Within r2SCAN, a neutral P vacancy defect in Cu3FrNa2P2 (space group #166) (32-atom supercell, referenced to the pure elements) is found to have an E_f of 3.24 eV.

Within PBEsol, Co incorporated on the Pt sublattice (next to 6 Zn) in La2Pt5Zn5 (space group #47) (sublattice concentration 1/10) is found to have a ΔE_sub of 1.68 eV.

Within PET-OMAD-S (machine-learned potential), Al3Ga2InP6 (space group #5) is found to have a ΘD (elastic) of 408.8 K.

a (100)-oriented Mo6Ta surface (space group #139) (slab thickness = 4.7 Å) was studied in r²SCAN+SOC, where its near-Fermi-level density of states (DOS, window half-width ≈ 0.2 eV) equals 0.962 states/eV per atom.